Computed values

Crystal, Space group, System, Method, Remark, top zone-centre optical mode [1/cm]
BiSn2Ga2Zn2Sb5, No. 5, -, PBEsol, without LO-TO splitting, 205
Ga2Se2S, No. 8, "biaxially strained by -4.5% in the (100) plane, cell otherwise fixed", PET-OMAD-S+D3(BJ) (machine-learned potential), without LO-TO splitting, 372